Formula, Case, Theory, Remark, "EB of occupied level 26 (numbered from the HOMO, degenerate levels grouped) [eV]", "EB of occupied level 27 (numbered from the HOMO, degenerate levels grouped) [eV]", "EB of occupied level 28 (numbered from the HOMO, degenerate levels grouped) [eV]", "EB of occupied level 29 (numbered from the HOMO, degenerate levels grouped) [eV]", "EB of occupied level 30 (numbered from the HOMO, degenerate levels grouped) [eV]", "EB of occupied level 31 (numbered from the HOMO, degenerate levels grouped) [eV]"
gaseous ZnCl(hfac), name: chloro(hexafluoroacetylacetonato)zinc, G0W0@ωB97X-D3(BJ)//ωB97X-D3(BJ), not checked against measurements, 22.7, 24.4, 24.5, 25.3, 26.4, 33.6